First-principles data

With r2SCAN, we obtain for Y2Mn2Ni (Cmce) a volume of 20.7 Å3/atom. Calculations on CuAu3TeSe (R3m) with HSE06+D3 yield a theoretical direct gap E_g^dir of 2.13 eV, a theoretical band gap including spin-orbit coupling of 1.84 eV, a crystal density of 9.76 g/cm^3 and a ΔE vs. competing phases of 245 meV/atom. Calculations on K₂CuBi (Cmcm, no. 63) with r2SCAN+rVV10 yield a net magnetization of 0.00 μ_B/atom. Calculations on NiPd₃Si₄(001) (P2₁/m, no. 11) (non-spin-polarized) with r2SCAN yield a surface energy σ of 1.43 J/m2. Calculations on Na₃AcBi₂Se₄S₂ (C2/m, no. 12) (light: 520, lifetime: 1, gap: HSE06, bands: semilocal) with a photovoltaic cell's simulation (drift-diffusion, with HSE06's gap and AMSET on r2SCAN's bands) yield a PCE under a 520 nm laser of 40.4 %, a PV cell open circuit voltage under laser light (λ = 520 nm) of 1.49 V, a short-circuit current per unit incident power under 520 nm laser illumination of 364 mA/W and a PV cell fill factor under monochromatic laser light at 520 nm of 74 %. With r2SCAN+rVV10, we obtain for TeI₂ (I4₁/amd, no. 141) a volume of 47.9 Å3/atom. With r2SCAN+rVV10, we obtain for Rb9Pt2C4I5 (C2/m) a net magnetization of 0.00 μ_B/atom. Calculations on Sr₂SBr₂ (R-3m, no. 166) with HSE06 yield a theoretical direct gap E_g^dir of 5.14 eV. With r2SCAN+rVV10, we obtain for NbFeNiAs (P2₁/m, no. 11) a crystal density of 8.70 g/cm^3, a ΔE vs. competing phases of 56 meV/atom, a cohesive energy per atom of 5.33 eV per atom and a DOS at the Fermi level of 0.43 per eV per atom. With r2SCAN, we obtain for Ca₂Si (Fm-3m, no. 225) a theoretical dE_g/d ln V of 1.14 eV, a dE_g/dP of -29.1 meV per GPa and a theoretical direct-gap volume deformation potential a_V of 1.38 eV. With r2SCAN+rVV10, we obtain for Hg4ThSe7 (C2) a crystal density of 7.40 g/cm^3 and a cohesive energy per atom of 2.91 eV per atom. With r2SCAN, we obtain for Zn₃Be₂O₅ (Pna2₁, no. 33) an enthalpy of formation of -2.15 eV per atom.